Calculated properties

We ran PBEsol on HSE06 geometries on La on Zr's site next to Sc on Zr's site in monoclinic ZrO2 (P21/c) (charge -1, spin 1/2, about C1 symmetry, nucleus: Zr with 7 O at 2.06 to 2.23 Å, 3.11 Å from the atom with the most spin) (remark: this charge is never the stable one; the isotropic part lacks core polarization) and found that its b(⁹¹Zr) (axial hf coupling, A∥ = a + 2b) is 0.18 MHz.